When one H2O molecule on free-standing monolayer h-BN with a triangular 16-atom hole (ten B and six N) whose 12 rim atoms are replaced by O (relaxed defect with distinct sides, one designated upper) is calculated with HSE06-D3(BJ) on r2SCAN+rVV10 geometries (remark: r2SCAN+rVV10 missed its lab check on the few such cases measured; partly strain, at r2SCAN+rVV10's lattice constant), the energy barrier for transmission through the membrane from the physisorbed state on the upper side is 0.026 eV and the energy barrier from the in-pore well to the highest point of the permeation path is 0.030 eV.